First-principles data

Task: estimate the phonons alone in r2SCAN, at 300 K result for the Th-Co-Al compound ThCoAl (P6̄2m, no. 189).
Answer: electronic mean free path ℓ at room temperature calculated with r²SCAN 3.8 nm